* Mg14MnAl [P-6m2]: r2SCAN nearest-neighbour spacing d(Mg–Mg) 3.07 Å, shortest Mg–Mn bond length 3.08 Å, shortest Mg–Al bond length 3.09 Å
* Ba2Sr3Ca9 [Immm]: r2SCAN nearest-neighbour spacing d(Ca–Ca) 3.71 Å, nearest-neighbour spacing d(Sr–Sr) 3.82 Å, shortest Sr–Ca bond length 3.99 Å, shortest Ba–Sr bond length 4.01 Å
* Sc4AuGaC2 [P-6m2]: r2SCAN shortest Sc–C bond length 2.25 Å, shortest Sc–Au bond length 2.92 Å, shortest Sc–Ga bond length 2.99 Å
* KSr2NpCl8 [Pmmm]: r2SCAN+rVV10 shortest Np–Cl bond length 2.82 Å, shortest Sr–Cl bond length 2.88 Å, shortest K–Cl bond length 3.07 Å
* Ba3MgIn [Cmcm]: r2SCAN shortest Ba–In bond length 3.65 Å, shortest Ba–Mg bond length 3.67 Å
* Ba2SnS4 [P21/m]: r2SCAN+rVV10 shortest Sn–S bond length 2.38 Å, shortest Ba–S bond length 3.15 Å
* Hf3C2P [P63/mmc]: r2SCAN shortest Hf–C bond length 2.29 Å, shortest Hf–P bond length 2.63 Å
* TlBa2DyS5 [Cmc21]: r2SCAN+rVV10 shortest Tl–S bond length 2.45 Å, shortest Dy–S bond length 2.64 Å, shortest Ba–S bond length 3.13 Å
* W5MoCr4 [P4/mmm]: r2SCAN shortest W–Cr bond length 2.62 Å, shortest W–Mo bond length 2.70 Å
* Hf4MoIn3 [P4/mmm]: r2SCAN shortest Hf–Mo bond length 2.81 Å, shortest Hf–In bond length 3.06 Å
* Ba3ErRu2O9 [P63/mmc]: r2SCAN shortest Ru–O bond length 1.93 Å, shortest Er–O bond length 2.19 Å, shortest Ba–O bond length 2.86 Å
* Ba6PtCu [P-31c]: r2SCAN shortest Ba–Pt bond length 3.15 Å, shortest Ba–Cu bond length 3.28 Å